DFT results

- rhombohedral ordered ZnS₀.₈Se₀.₂ (space group R3m): WC (remark: doubtful: it includes the strain energy of another functional's geometry) enthalpy of formation -0.77 eV atom⁻¹
- monoclinic YSc₂In₃N₆ (space group Cm): PET-OMat-S+D3(BJ) (machine-learned potential) enthalpy of formation -0.93 eV atom⁻¹
- monoclinic Ba₃Al₂TiO₈ (space group Cm): MACE-MPA-0 (machine-learned potential) enthalpy of formation -2.92 eV atom⁻¹
- Pb3SSeTe (space group P3m1): r2SCAN+rVV10 enthalpy of formation -0.62 eV atom⁻¹
- Ru3Rh2NiAl6 (space group Immm): SevenNet-l3i5 (machine-learned potential) enthalpy of formation -0.87 eV atom⁻¹
- AgNa2N (space group P4/mmm): SevenNet-0 (machine-learned potential) enthalpy of formation 0.20 eV atom⁻¹
- tetragonal ZnSn₃O₄ (space group P4mm): optB88-vdW enthalpy of formation -1.40 eV atom⁻¹
- rhombohedral ordered Hf₀.₅Zr₀.₅C (space group R-3m): r2SCAN (remark: doubtful: it includes the strain energy of another functional's geometry) enthalpy of formation -1.12 eV atom⁻¹
- orthorhombic VNbO₄ (space group Cmmm): PBE enthalpy of formation -2.55 eV atom⁻¹
- tetragonal SnZnO₂ (space group P4mm): PBE+D3(BJ) enthalpy of formation -1.18 eV atom⁻¹
- luzonite-type In₀.₇₅Ga₀.₂₅As (space group P-43m): LDA enthalpy of formation -0.22 eV atom⁻¹
- trigonal TiSnS₃Se (space group P3m1): r2SCAN+rVV10 (remark: doubtful: it includes the strain energy of another functional's geometry) enthalpy of formation -0.99 eV atom⁻¹
- tetragonal HfSi₃C₄ (space group P-4m2): MACE-MPA-0 (machine-learned potential) enthalpy of formation -0.10 eV atom⁻¹
- rhombohedral CdMnSSe (space group R3m): r2SCAN (remark: doubtful: it includes the strain energy of another functional's geometry) enthalpy of formation -0.82 eV atom⁻¹
- Mg4As2S (space group P3m1), P3m1 order with 25% unlike pairs: PET-OMat-S (machine-learned potential) enthalpy of formation -0.56 eV atom⁻¹
- rhombohedral KFeAs₃O₉ (space group R3): PBE+U enthalpy of formation -1.77 eV atom⁻¹
- rhombohedral Lu₄Ti₃O₁₂ (space group R-3): PBEsol (remark: doubtful: it includes the strain energy of another functional's geometry) enthalpy of formation -3.47 eV atom⁻¹
- NbTaC2 (space group P4/mmm): PBEsol enthalpy of formation -0.66 eV atom⁻¹
- rhombohedral ordered AlP₀.₂₅As₀.₇₅ (space group R3m): PET-OMAD-S (machine-learned potential) enthalpy of formation -0.46 eV atom⁻¹
- beta′-MoO₃: rVV10 enthalpy of formation -2.11 eV atom⁻¹; vs measured: MoO3 (orthorhombic MoO3 type, Pnma): formation enthalpy -180.3 kcal/mol (298 K)
- orthorhombic Cd₃PbS₄ (space group Cmmm): PBEsol enthalpy of formation -0.52 eV atom⁻¹
- tetragonal In₆GaP₅As₂ (space group I4mm): r2SCAN enthalpy of formation -0.08 eV atom⁻¹
- orthorhombic InB₃N₄ (space group Imm2): r2SCAN (remark: doubtful: it includes the strain energy of another functional's geometry) enthalpy of formation -0.15 eV atom⁻¹
- CsW2O6 (space group Fd-3m): PBE enthalpy of formation -2.16 eV atom⁻¹